Relaxed structures from a DFT study of these cases:
- C on Si's site with added H near the interface of pseudomorphic Si0.75Ge0.25 on Si(001)
- C on Si's site near the interface of pseudomorphic Si0.75Ge0.25 on Si(001)

They can include metastable forms and reference structures, such as a clean host or a free molecule. Learned potentials proposed many of the starting structures, and made any amorphous part.

A periodic cell (CGe30HSi209, charge +1), relaxed in r2SCAN:
241
Lattice="12.174 0 0 0 12.174 0 0 0 32.9198" pbc="T T T"
Si 7.904 0.595 0.694
Si 11.552 1.849 0.7
Si 3.027 3.029 0.718
Si 6.669 4.282 0.696
Ge 10.33 5.468 0.722
Si 1.817 6.682 0.715
Si 5.458 7.924 0.712
Ge 9.108 9.132 0.718
Ge 0.616 10.306 0.697
Si 4.255 11.564 0.722
Ge 12.171 0.02 2.095
Si 3.64 1.212 2.093
Ge 7.293 2.437 2.091
Si 10.948 3.623 2.116
Si 2.39 4.846 2.069
Si 6.089 6.104 2.06
Si 9.732 7.304 2.123
Si 1.214 8.477 2.115
Si 4.842 9.737 2.094
Si 8.459 10.974 2.096
Ge 4.232 5.493 3.445
Si 7.893 6.704 3.442
Si 1.841 0.606 3.482
Si 5.453 1.791 3.471
Si 9.142 3.016 3.492
Si 0.583 4.268 3.466
Si 11.56 7.89 3.479
Si 3.023 9.134 3.473
Si 6.654 10.351 3.47
Ge 10.292 11.563 3.507
Si 3.591 7.316 4.846
Si 7.274 8.511 4.795
Si 10.955 9.703 4.838
Si 2.449 10.969 4.839
Si 9.693 1.226 4.915
Ge 1.174 2.429 4.883
Ge 4.845 3.62 4.881
Ge 8.507 4.87 4.859
Si 12.152 6.071 4.857
Si 6.07 12.172 4.854
Si 1.795 6.678 6.221
Ge 5.46 7.877 6.211
Ge 9.112 9.076 6.206
Ge 0.602 10.358 6.232
Si 4.246 11.609 6.218
Si 7.862 0.619 6.256
Si 11.497 1.825 6.295
Si 3.003 3.038 6.283
Si 6.682 4.244 6.269
Si 10.355 5.458 6.255
Si 12.148 0.017 7.649
Si 3.633 1.223 7.63
Si 7.276 2.434 7.636
Si 2.387 4.867 7.609
Si 6.051 6.044 7.63
Si 9.697 7.245 7.614
Si 1.194 8.488 7.593
Ge 4.869 9.775 7.614
Si 10.9 3.655 7.667
Ge 8.5 10.94 7.65
Si 1.813 0.609 8.992
Si 5.455 1.846 8.995
Si 9.058 3.059 9.05
Si 0.579 4.255 8.997
Si 4.215 5.425 8.969
Si 7.882 6.647 8.973
Ge 11.525 7.916 8.995
Ge 2.998 9.125 9.011
Si 10.344 11.579 9.029
Si 6.677 10.303 9.061
Si 1.22 2.434 10.345
Ge 6.098 0.016 10.386
Si 9.699 1.223 10.372
Si 4.821 3.645 10.379
Si 8.373 4.883 10.423
Si 12.155 6.071 10.367
Ge 3.634 7.233 10.41
Si 10.926 9.763 10.405
Si 2.367 10.965 10.379
Ge 7.25 8.416 10.454
Ge 11.567 1.792 11.737
Si 3.015 3.005 11.737
Ge 10.287 5.495 11.727
Si 7.907 0.703 11.789
Si 6.492 4.441 11.844
Si 1.769 6.646 11.769
Si 9.096 9.202 11.772
Si 0.586 10.334 11.765
Ge 4.232 11.496 11.768
Si 5.464 7.595 11.891
C 5.804 5.953 12.923
Si 3.623 1.194 13.134
Si 7.268 2.567 13.121
Si 2.46 4.845 13.106
Si 9.742 7.379 13.095
Si 1.245 8.513 13.103
Si 8.509 11.027 13.147
Ge 10.973 3.669 13.168
Ge 4.901 9.582 13.173
Si 0.006 12.137 13.156
H 6.688 6.223 13.546
Si 4.41 5.513 14.261
Si 1.831 0.57 14.505
Ge 5.477 1.823 14.515
Si 9.101 3.089 14.51
Si 0.675 4.258 14.511
Si 6.724 10.366 14.527
Si 10.348 11.575 14.509
Ge 11.588 7.96 14.552
Si 3.017 9.102 14.551
Si 8.326 6.865 14.829
Si 4.915 3.748 15.81
Si 3.741 7.257 15.794
Ge 9.722 1.241 15.9
Ge 1.25 2.422 15.904
Ge 0.06 6.065 15.926
Si 10.958 9.803 15.924
Si 2.441 10.947 15.89
Si 6.087 12.153 15.912
Si 8.57 4.861 15.954
Si 7.326 8.605 15.958
Si 3.12 3.102 17.233
Si 7.887 0.603 17.289
Si 11.574 1.837 17.299
Si 6.696 4.291 17.263
Si 10.398 5.481 17.332
Si 1.945 6.688 17.251
Si 5.487 7.911 17.256
Si 9.187 9.16 17.32
Si 0.63 10.368 17.273
Si 4.26 11.564 17.259
Si 0.014 0.01 18.645
Si 3.686 1.249 18.599
Si 7.305 2.451 18.626
Si 2.473 4.872 18.64
Si 6.105 6.105 18.638
Si 1.264 8.519 18.6
Si 4.875 9.742 18.622
Si 10.977 3.643 18.675
Si 9.766 7.314 18.661
Si 8.526 10.979 18.668
Si 1.855 0.639 19.976
Si 5.49 1.837 19.997
Si 9.13 3.046 20.004
Si 0.642 4.273 20.006
Si 4.284 5.488 20.009
Si 7.927 6.706 20.007
Si 11.615 7.915 19.991
Si 3.06 9.14 19.996
Si 6.696 10.346 20.002
Si 10.369 11.573 20.012
Si 2.452 10.978 21.344
Si 6.095 0.007 21.357
Si 9.744 1.224 21.368
Si 1.237 2.442 21.363
Si 4.884 3.658 21.367
Si 8.531 4.875 21.366
Si 0.022 6.093 21.365
Si 3.664 7.315 21.363
Si 7.313 8.528 21.368
Si 10.981 9.74 21.356
Si 7.92 0.608 22.725
Si 11.577 1.835 22.72
Si 3.057 3.053 22.727
Si 6.707 4.264 22.729
Si 10.362 5.484 22.72
Si 1.842 6.705 22.729
Si 5.488 7.918 22.729
Si 9.149 9.132 22.719
Si 0.628 10.363 22.715
Si 4.271 11.575 22.72
Si 0.006 0.008 24.083
Si 3.659 1.223 24.086
Si 7.311 2.434 24.087
Si 10.964 3.658 24.085
Si 2.443 4.876 24.089
Si 6.093 6.09 24.089
Si 9.748 7.307 24.084
Si 1.227 8.534 24.082
Si 4.876 9.747 24.084
Si 8.532 10.957 24.084
Si 1.83 0.616 25.446
Si 5.483 1.828 25.448
Si 9.137 3.044 25.446
Si 0.614 4.267 25.448
Si 7.921 6.697 25.447
Si 11.572 7.921 25.444
Si 3.05 9.138 25.446
Si 6.702 10.349 25.445
Si 10.355 11.57 25.447
Si 4.267 5.481 25.45
Si 6.087 0 26.808
Si 9.741 1.22 26.812
Si 1.219 2.44 26.811
Si 4.871 3.652 26.809
Si 8.521 4.868 26.809
Si 0 6.092 26.809
Si 3.653 7.309 26.806
Si 7.307 8.522 26.807
Si 10.958 9.743 26.809
Si 2.436 10.963 26.808
Si 7.91 0.61 28.17
Si 11.567 1.831 28.174
Si 3.045 3.047 28.172
Si 6.693 4.258 28.172
Si 10.346 5.477 28.169
Si 1.827 6.7 28.169
Si 5.479 7.912 28.165
Si 9.13 9.134 28.171
Si 0.611 10.351 28.169
Si 4.259 11.568 28.171
Si 0 0.002 29.531
Si 3.648 1.22 29.536
Si 7.295 2.431 29.536
Si 10.952 3.654 29.54
Si 2.432 4.873 29.531
Si 6.074 6.083 29.53
Si 9.729 7.301 29.528
Si 1.215 8.524 29.532
Si 4.867 9.735 29.525
Si 8.516 10.959 29.534
Si 1.822 0.609 30.898
Si 5.469 1.826 30.905
Si 9.119 3.038 30.896
Si 0.61 4.264 30.896
Si 4.25 5.479 30.902
Si 7.897 6.695 30.887
Si 11.557 7.906 30.883
Si 3.047 9.124 30.892
Si 6.684 10.349 30.892
Si 10.345 11.572 30.889
Si 8.485 4.863 32.243
Si 7.264 8.514 32.246
Si 10.942 9.733 32.226
Si 2.461 10.958 32.246
Si 9.732 1.215 32.264
Si 1.21 2.435 32.261
Si 4.847 3.65 32.269
Si 0.007 6.093 32.252
Si 3.639 7.302 32.272
Si 6.075 12.169 32.265

A periodic cell (CGe30HSi209, charge +1), relaxed in r2SCAN:
241
Lattice="12.174 0 0 0 12.174 0 0 0 32.9198" pbc="T T T"
Si 7.92 0.598 0.697
Si 11.568 1.857 0.7
Si 3.043 3.033 0.718
Si 6.684 4.286 0.697
Ge 10.346 5.474 0.726
Si 1.834 6.691 0.718
Si 5.472 7.928 0.713
Ge 9.124 9.137 0.721
Ge 0.631 10.313 0.699
Si 4.272 11.567 0.721
Ge 0.021 0.032 2.096
Si 3.665 1.217 2.091
Ge 7.314 2.442 2.092
Si 10.971 3.631 2.12
Si 2.412 4.853 2.068
Si 6.11 6.11 2.062
Si 9.757 7.312 2.128
Si 1.24 8.489 2.121
Si 4.861 9.742 2.096
Si 8.481 10.979 2.102
Ge 4.253 5.501 3.446
Si 7.916 6.713 3.444
Si 1.872 0.611 3.482
Si 5.476 1.796 3.474
Si 9.164 3.02 3.493
Si 0.611 4.276 3.469
Si 11.588 7.9 3.485
Si 3.049 9.148 3.486
Si 6.674 10.355 3.473
Ge 10.319 11.574 3.508
Si 7.301 8.518 4.8
Si 11.001 9.721 4.84
Si 6.092 0.002 4.859
Si 9.717 1.234 4.921
Ge 1.22 2.438 4.881
Ge 4.871 3.628 4.882
Ge 8.537 4.878 4.857
Si 0.017 6.082 4.863
Si 3.62 7.323 4.851
Si 2.483 10.989 4.856
Si 10.389 5.47 6.248
Si 1.833 6.687 6.239
Ge 5.485 7.889 6.218
Ge 9.148 9.107 6.192
Si 4.278 11.634 6.245
Si 7.882 0.619 6.261
Si 11.545 1.819 6.279
Si 3.041 3.051 6.299
Si 6.71 4.254 6.265
Ge 0.644 10.365 6.255
Si 7.288 2.441 7.63
Si 10.98 3.66 7.635
Si 2.44 4.88 7.632
Si 6.081 6.048 7.632
Si 9.762 7.284 7.589
Si 1.25 8.495 7.62
Ge 4.891 9.784 7.625
Si 0.006 0.028 7.663
Si 3.675 1.256 7.67
Ge 8.526 10.946 7.665
Si 7.921 6.726 8.922
Si 1.843 0.622 9.011
Si 9.138 2.983 8.975
Si 0.627 4.264 9.01
Si 4.262 5.459 9.012
Ge 11.572 7.931 9.009
Si 10.374 11.576 9.041
Si 5.501 1.887 9.057
Ge 3.054 9.124 9.059
Si 6.694 10.306 9.069
Si 8.776 4.961 10.155
Ge 6.109 0.014 10.401
Si 9.731 1.211 10.398
Si 1.245 2.443 10.368
Si 0.074 6.095 10.374
Si 10.951 9.765 10.422
Si 2.382 10.972 10.396
Si 4.843 3.703 10.463
Ge 3.725 7.242 10.493
Ge 7.28 8.433 10.485
H 7.547 4.877 11.21
Si 7.914 0.696 11.796
Ge 11.592 1.797 11.76
Si 3.023 3.026 11.786
Ge 10.4 5.55 11.764
Si 1.829 6.668 11.805
Si 9.124 9.191 11.786
Si 0.601 10.334 11.782
Ge 4.236 11.509 11.783
Si 5.561 7.609 12.015
Si 6.346 4.456 12.178
Si 9.569 7.327 13.134
Si 1.188 8.5 13.134
Si 3.624 1.198 13.159
Si 7.298 2.523 13.194
Ge 10.99 3.668 13.186
Si 2.524 4.881 13.158
C 6.03 6.071 13.219
Ge 4.883 9.61 13.205
Si 8.495 11.013 13.161
Si 0.003 12.129 13.171
Si 7.625 6.608 14.35
Si 4.464 5.569 14.39
Si 1.822 0.57 14.523
Si 0.696 4.279 14.533
Ge 11.469 7.915 14.507
Si 10.336 11.558 14.517
Ge 5.46 1.821 14.561
Si 9.114 3.093 14.557
Si 2.979 9.097 14.558
Si 6.705 10.355 14.554
Si 8.439 4.921 15.848
Si 7.261 8.466 15.831
Ge 9.716 1.221 15.911
Ge 1.229 2.42 15.914
Si 4.892 3.739 15.87
Ge 0.001 6.073 15.924
Si 3.686 7.286 15.862
Si 10.918 9.761 15.913
Si 2.416 10.939 15.904
Si 6.073 12.14 15.939
Si 10.277 5.485 17.247
Si 9.092 9.086 17.227
Si 7.874 0.592 17.301
Si 11.552 1.833 17.306
Si 3.083 3.093 17.259
Si 6.69 4.269 17.276
Si 1.874 6.687 17.266
Si 5.468 7.926 17.259
Si 0.587 10.35 17.264
Si 4.234 11.556 17.274
Si 3.661 1.24 18.613
Si 7.289 2.437 18.641
Si 10.913 3.666 18.625
Si 2.433 4.874 18.648
Si 6.077 6.099 18.63
Si 9.726 7.304 18.628
Si 1.231 8.523 18.613
Si 4.857 9.739 18.638
Si 8.495 10.919 18.616
Si 12.163 12.17 18.64
Si 1.825 0.626 19.979
Si 5.469 1.829 20.003
Si 9.112 3.039 20.003
Si 0.583 4.272 19.981
Si 4.259 5.486 20.003
Si 7.902 6.699 19.997
Si 11.569 7.907 19.974
Si 3.035 9.135 19.998
Si 6.682 10.341 20.001
Si 10.329 11.544 19.981
Si 9.725 1.203 21.349
Si 1.199 2.443 21.344
Si 10.956 9.73 21.346
Si 2.434 10.971 21.349
Si 6.082 0 21.359
Si 4.862 3.657 21.363
Si 8.509 4.871 21.36
Si 12.166 6.091 21.354
Si 3.645 7.31 21.363
Si 7.296 8.52 21.364
Si 7.906 0.605 22.721
Si 11.554 1.821 22.709
Si 3.027 3.05 22.712
Si 6.688 4.261 22.725
Si 10.34 5.479 22.716
Si 1.817 6.699 22.719
Si 5.471 7.915 22.726
Si 9.13 9.127 22.717
Si 0.605 10.354 22.709
Si 4.255 11.569 22.72
Si 12.168 0.002 24.078
Si 3.643 1.224 24.077
Si 7.3 2.433 24.083
Si 10.949 3.65 24.075
Si 2.426 4.872 24.081
Si 6.081 6.088 24.086
Si 9.735 7.303 24.082
Si 1.212 8.529 24.077
Si 4.865 9.743 24.083
Si 8.521 10.954 24.082
Si 1.82 0.612 25.441
Si 5.471 1.827 25.44
Si 9.126 3.043 25.443
Si 0.601 4.261 25.441
Si 4.254 5.478 25.444
Si 7.91 6.695 25.446
Si 11.562 7.916 25.442
Si 3.038 9.134 25.442
Si 6.693 10.348 25.444
Si 10.345 11.568 25.445
Si 6.082 0.001 26.804
Si 9.738 1.22 26.81
Si 1.214 2.438 26.806
Si 4.866 3.652 26.805
Si 8.518 4.867 26.807
Si 12.169 6.089 26.806
Si 3.648 7.307 26.803
Si 7.304 8.522 26.806
Si 10.954 9.741 26.807
Si 2.432 10.961 26.804
Si 7.907 0.61 28.168
Si 11.565 1.831 28.172
Si 3.043 3.046 28.169
Si 6.691 4.258 28.169
Si 10.344 5.477 28.169
Si 1.824 6.699 28.166
Si 5.476 7.911 28.163
Si 9.129 9.134 28.17
Si 0.609 10.35 28.167
Si 4.257 11.568 28.169
Si 0.004 0.003 29.53
Si 3.653 1.222 29.534
Si 7.3 2.433 29.535
Si 10.957 3.656 29.54
Si 2.437 4.875 29.529
Si 6.079 6.085 29.529
Si 9.733 7.303 29.528
Si 1.22 8.525 29.531
Si 4.872 9.737 29.523
Si 8.52 10.962 29.533
Si 1.829 0.611 30.897
Si 5.476 1.827 30.904
Si 9.126 3.041 30.896
Si 0.617 4.268 30.896
Si 4.257 5.481 30.901
Si 7.903 6.697 30.888
Si 11.563 7.909 30.884
Si 3.053 9.127 30.892
Si 6.691 10.351 30.891
Si 10.352 11.575 30.889
Si 8.498 4.868 32.245
Si 7.278 8.518 32.248
Si 10.955 9.738 32.228
Si 2.474 10.963 32.245
Si 9.746 1.22 32.266
Si 1.224 2.44 32.26
Si 4.86 3.654 32.268
Si 0.021 6.1 32.255
Si 3.652 7.306 32.271
Si 6.09 12.172 32.264

A periodic cell (CGe30HSi209, charge +1), relaxed in r2SCAN:
241
Lattice="12.174 0 0 0 12.174 0 0 0 32.9198" pbc="T T T"
Si 7.92 0.597 0.699
Si 11.566 1.854 0.705
Si 3.04 3.034 0.721
Si 6.683 4.286 0.698
Ge 10.345 5.473 0.727
Si 1.832 6.69 0.721
Si 5.472 7.929 0.715
Ge 9.123 9.136 0.724
Ge 0.63 10.312 0.703
Si 4.269 11.569 0.726
Ge 0.017 0.027 2.104
Si 3.66 1.219 2.098
Ge 7.314 2.442 2.093
Si 10.969 3.63 2.123
Si 2.41 4.854 2.071
Si 6.111 6.111 2.063
Si 9.755 7.311 2.13
Si 1.237 8.487 2.124
Si 4.863 9.744 2.099
Si 8.481 10.979 2.105
Ge 4.255 5.5 3.447
Si 7.915 6.71 3.448
Si 1.863 0.616 3.49
Si 5.476 1.797 3.475
Si 9.162 3.022 3.497
Si 0.607 4.28 3.471
Si 11.585 7.897 3.49
Si 3.049 9.148 3.484
Si 6.676 10.358 3.478
Ge 10.316 11.568 3.519
Si 3.623 7.324 4.85
Si 7.302 8.518 4.803
Si 6.095 0.007 4.864
Si 9.716 1.235 4.923
Ge 1.205 2.446 4.89
Ge 4.879 3.63 4.883
Ge 8.534 4.878 4.865
Si 0.009 6.081 4.87
Si 10.99 9.71 4.854
Si 2.483 10.987 4.853
Si 1.835 6.685 6.232
Ge 5.488 7.885 6.219
Ge 9.14 9.085 6.216
Ge 0.644 10.365 6.249
Si 4.278 11.632 6.243
Si 7.884 0.63 6.268
Si 11.524 1.843 6.295
Si 3.043 3.049 6.288
Si 6.711 4.255 6.277
Si 10.383 5.467 6.263
Si 0.014 0.041 7.643
Si 7.304 2.449 7.65
Si 2.446 4.877 7.619
Si 6.086 6.055 7.642
Si 9.729 7.254 7.625
Si 1.251 8.493 7.612
Ge 4.896 9.782 7.623
Si 3.678 1.256 7.662
Si 10.93 3.667 7.678
Ge 8.527 10.948 7.659
Si 1.845 0.627 8.999
Si 5.499 1.895 9.043
Si 0.633 4.252 8.982
Si 4.267 5.439 9.002
Si 7.913 6.659 8.988
Ge 11.569 7.925 8.992
Si 10.382 11.61 9.013
Si 9.084 3.07 9.064
Ge 3.057 9.118 9.054
Si 6.698 10.315 9.069
Si 0.073 6.075 10.338
Ge 6.12 0.027 10.391
Si 9.727 1.233 10.382
Si 1.26 2.449 10.36
Si 8.411 4.901 10.444
Si 10.985 9.799 10.372
Si 2.395 10.978 10.379
Si 4.897 3.709 10.463
Ge 3.731 7.228 10.48
Ge 7.277 8.427 10.468
Ge 11.595 1.808 11.746
Ge 10.377 5.478 11.669
Si 9.137 9.264 11.713
Si 7.928 0.698 11.79
Si 3.057 3.027 11.757
Si 1.823 6.658 11.784
Si 0.616 10.35 11.767
Ge 4.246 11.52 11.767
Si 6.592 4.51 11.973
Si 5.567 7.611 12.01
Si 9.977 7.457 12.899
Si 3.633 1.204 13.147
Si 7.294 2.547 13.137
Si 2.516 4.865 13.128
Si 1.255 8.521 13.106
Ge 10.996 3.679 13.184
C 6.025 6.044 13.181
Ge 4.897 9.619 13.183
Si 8.514 11.026 13.159
Si 0.016 12.142 13.159
H 8.602 6.93 13.57
Si 4.455 5.534 14.344
Si 1.835 0.572 14.512
Ge 5.484 1.825 14.527
Si 9.106 3.072 14.521
Si 0.706 4.268 14.52
Si 7.373 6.518 14.502
Ge 11.59 7.958 14.548
Si 6.712 10.363 14.533
Si 10.354 11.57 14.509
Si 3.018 9.106 14.555
Si 4.89 3.723 15.85
Si 3.694 7.263 15.833
Si 7.233 8.492 15.85
Ge 9.718 1.226 15.906
Ge 1.233 2.414 15.909
Si 8.432 4.864 15.863
Ge 0.017 6.051 15.924
Si 10.926 9.785 15.918
Si 2.422 10.942 15.897
Si 6.079 12.148 15.921
Si 10.276 5.489 17.239
Si 9.099 9.077 17.223
Si 7.877 0.587 17.291
Si 11.555 1.833 17.301
Si 3.087 3.088 17.251
Si 6.668 4.248 17.286
Si 1.887 6.684 17.262
Si 5.444 7.918 17.268
Si 0.597 10.357 17.269
Si 4.242 11.558 17.264
Si 12.166 0 18.642
Si 3.664 1.237 18.608
Si 7.288 2.422 18.645
Si 10.914 3.666 18.618
Si 2.44 4.869 18.643
Si 6.077 6.093 18.631
Si 9.727 7.3 18.629
Si 1.236 8.52 18.608
Si 4.851 9.743 18.638
Si 8.496 10.916 18.609
Si 1.829 0.626 19.978
Si 5.467 1.822 20.006
Si 9.114 3.038 19.999
Si 0.586 4.272 19.975
Si 4.259 5.482 20.006
Si 7.903 6.695 19.996
Si 11.575 7.905 19.97
Si 3.033 9.135 20
Si 6.684 10.336 19.996
Si 10.33 11.541 19.977
Si 9.726 1.2 21.345
Si 1.201 2.443 21.341
Si 10.957 9.728 21.343
Si 2.433 10.971 21.35
Si 4.863 3.652 21.364
Si 8.511 4.867 21.359
Si 12.168 6.089 21.352
Si 3.645 7.309 21.363
Si 7.296 8.517 21.363
Si 6.082 12.167 21.359
Si 7.908 0.603 22.72
Si 11.555 1.819 22.706
Si 3.027 3.049 22.713
Si 6.689 4.259 22.725
Si 10.342 5.478 22.715
Si 1.818 6.697 22.719
Si 5.472 7.912 22.726
Si 9.131 9.125 22.715
Si 0.604 10.353 22.709
Si 4.256 11.565 22.72
Si 12.168 0 24.077
Si 3.643 1.221 24.076
Si 7.301 2.43 24.083
Si 10.95 3.647 24.074
Si 2.426 4.871 24.082
Si 6.081 6.086 24.087
Si 9.736 7.301 24.081
Si 1.212 8.527 24.077
Si 4.865 9.74 24.084
Si 8.522 10.952 24.081
Si 1.82 0.61 25.441
Si 5.471 1.826 25.441
Si 9.127 3.041 25.443
Si 0.601 4.259 25.441
Si 4.254 5.477 25.445
Si 7.911 6.694 25.446
Si 11.562 7.915 25.443
Si 3.038 9.132 25.443
Si 6.694 10.346 25.444
Si 10.345 11.566 25.445
Si 6.082 0 26.805
Si 9.737 1.219 26.811
Si 1.214 2.437 26.807
Si 4.866 3.651 26.806
Si 8.518 4.866 26.808
Si 12.169 6.087 26.806
Si 3.647 7.305 26.804
Si 7.304 8.521 26.807
Si 10.954 9.74 26.808
Si 2.431 10.96 26.805
Si 7.907 0.609 28.169
Si 11.565 1.83 28.173
Si 3.043 3.045 28.17
Si 6.691 4.258 28.171
Si 10.343 5.475 28.17
Si 1.824 6.697 28.168
Si 5.476 7.91 28.164
Si 9.128 9.133 28.172
Si 0.608 10.349 28.169
Si 4.257 11.567 28.17
Si 0.004 0.002 29.532
Si 3.652 1.22 29.536
Si 7.299 2.432 29.536
Si 10.957 3.655 29.541
Si 2.436 4.873 29.532
Si 6.079 6.085 29.531
Si 9.733 7.302 29.529
Si 1.219 8.524 29.532
Si 4.871 9.736 29.525
Si 8.52 10.961 29.535
Si 1.828 0.61 30.9
Si 5.475 1.827 30.907
Si 9.126 3.04 30.898
Si 0.616 4.266 30.899
Si 4.256 5.481 30.904
Si 7.903 6.697 30.889
Si 11.563 7.908 30.886
Si 3.053 9.127 30.894
Si 6.69 10.351 30.893
Si 10.351 11.573 30.891
Si 8.498 4.867 32.246
Si 7.277 8.518 32.249
Si 10.954 9.737 32.23
Si 2.473 10.962 32.249
Si 9.745 1.219 32.268
Si 1.221 2.438 32.264
Si 4.859 3.654 32.271
Si 0.02 6.098 32.257
Si 3.651 7.307 32.274
Si 6.088 12.172 32.269
